Computed values

Crystal & System & Theory & Remark & Harmonic wavenumber [cm-1] \\
\hline
α-cristobalite SiO$_2$(101) slab bearing 4.9 NH$_2$ per square nanometer of surface & loss peak (mostly the scissor of NH2 bonded to Si; the lower in wavenumber of 2 such) in the infrared difference spectrum (after less before, reacting groups only, field normal to the surface, 20 cm-1 line width) of the step N-H* + HfCl4 → N-HfCl3* + HCl, 1.6 nm² surface cell & r²SCAN+rVV10 & such values missed their lab check in r2SCAN+rVV10; one of several forms of this termination; the product may have lower forms & 1560 \\
Si(100)-(2×1):H with one H bonded to each Si of every dimer & band of the scissor of CH2 bonded to C and Si (one mode per cell) at the reacting site after the step Si-H* + Si(nPr)(OMe)3 → Si-Si(nPr)(OMe)2* + MeOH, 1.2 nm² surface cell & PBEsol & the product may have lower forms & 1363 \\
hydroxylated bixbyite-type In$_2$O$_3$(111) (3.4 bridging OH nm⁻²) & band of the O-H stretch of OH bonded to two In (one mode per cell) at the reacting site before the step O-H* + HfCl4 → O-HfCl3* + HCl, 1.8 nm² surface cell & PBEsol & such values missed their lab check in r2SCAN+rVV10 & 3702 \\
β-Si3N4(0001) with 6.0 NH2 and 6.0 NH per nm² & band of the scissor of NH2 bonded to two Si (one mode per cell) at the reacting site after the step N-MoF5* + NH3 → N-MoF4(NH2)* + HF (earlier: MoF6 binds at N-H and loses F as HF; one surface proton had also moved), 1.5 nm² cell & rev-vdW-DF2 & such values missed their lab check in r2SCAN+rVV10; the product may have lower forms & 1535 \\